With HSE06, we obtain for near-interface Zn_Al in an a-Al2O3/a-InGa3Zn2O8 stack (1.5 Å into the amorphous Al2O3 from interface 1, at a site bonded to 4 O) (remark: one site in one model; shallow levels aren't counted) an equilibrium charge state for E_F = E_VBM of a-InGa3Zn2O8 of 0.00 e and a stable charge state with the Fermi level at the conduction band minimum of a-InGa3Zn2O8 of -1 e.
With r²SCAN, we obtain for missing O atom with N added, near the boundary of amorphous HfO2 on amorphous InGa3Zn2O8 (0.1 Å into the amorphous HfO2 from interface 2) (remark: one site in one model; shallow levels aren't counted; the passivant doesn't stay bonded at the defect; the defect moves or rebonds away from this site; includes a wider rearrangement of the stack; a more oxidized form may be more stable; its depth differs with its charge) an equilibrium charge state for E_F = E_VBM of a-InGa3Zn2O8 of 5 e.